rearranged form of bare monoclinic ZrO2(001), after replacing 0.9 O per nm² by S, 1.07 nm² slab cell
functional: r2SCAN+rVV10
remark: from a provisional projection
mean S-Zr ICOHP (added S bonded to 3 Zr): -3.14 eV
mean S-Zr bond order ICOBI (added S bonded to 3 Zr): 0.60